| Formula | Space group | Case | Functional | Result |
|---|---|---|---|---|
| RbNaLi6Si8O20 | C2/m | - | DD-RSH-CAM | calculated band gap by DD-RSH-CAM 9.03 eV |
| Cs3RbTe | Pm-3m | - | HSE | calculated band gap 0.00 eV |
| BaV4C4 | P-42m | - | r²SCAN | formation energy -0.33 eV/atom |
| (011)-oriented C54 TiGe2 surface | - | slab: large | the study of adsorption in BEEF-vdW (on RPBE's structures) | spread of the adsorption energy of H over BEEF-vdW's ensemble 0.09 eV; spread of the adsorption energy of N over BEEF-vdW's ensemble 0.34 eV; spread of the adsorption energy of H less that of N over BEEF-vdW's ensemble 0.34 eV |
| Y3O4 | R-3m | - | r²SCAN | volume 13.8 Å³/atom |
| LuYMg2O4F2 | R3m | - | HSE06+D3 | calculated band gap 5.32 eV |
| KCuC2 | P4/mmm | - | r²SCAN | formation energy 0.23 eV/atom |
| Ce6Pd16Al7 | Fm-3m | - | r²SCAN | density 8.69 g/cm³; energy above competing phases 32 meV/atom; cohesive energy 4.79 eV/atom; states at Fermi level 0.98 per eV per atom |
| ScTe2 | P-3m1 | - | r2SCAN+rVV10 | volume 30.2 Å³/atom |
| Nb14C6NTe7Se7 | P3 | - | r2SCAN+rVV10 | barrier to sliding 3.55 meV/Å²; barrier to sliding, at the harder gap if there are two 3.55 meV/Å² |
| CdGa2O4 | R-3m | - | HSE06 with spin-orbit coupling where it matters, at 300 K | density-of-states mass of the electrons in HSE06 0.26 mₑ |
| Zn2SiS4 | C222_1 | - | r²SCAN | volume 20.9 Å³/atom |